First-principles data

NiAl (Pm-3m), randomly placed interstitial C atoms, 6.1 per 100 lattice sites, begun on the site that a learned potential chose | r2SCAN on PBEsol geometries (remark: the interstitials may not be on their most stable site; many interstitials left their starting site) | energy change per interstitial when started instead from the DFT-search site: 0.02 eV